| formula | functional | remark | result |
|---|---|---|---|
| Cu adatom on a freestanding 2H-MoSe2 monolayer | HSE06 | not checked against measurements | defect formation energy in the neutral charge state, with the Cu chemical potential set by fcc Cu 2.22 eV |
| Pt on Se's site in free-standing monolayer 2H-WSe2 | HSE06 | a hybrid suits the metal reservoir poorly; a lower bound, as the guest's own compounds aren't counted; not checked against measurements | energy of formation when neutral, tungsten-rich, taking platinum from its fcc crystal 1.66 eV; energy of formation when neutral, selenium-rich, taking platinum from its fcc crystal 2.63 eV |
| K adatom on a freestanding 2H-MoS2 monolayer | HSE06 | depends on the cell's size; not checked against measurements | uncharged-defect formation energy (μ_K from bulk bcc K) -0.80 eV |
| vanadium on W's site in free-standing monolayer WS2 (2H) under 2% biaxial tension | r2SCAN+rVV10 | not checked against measurements | E_f (q = 0) relative to bcc V and bcc W -0.19 eV |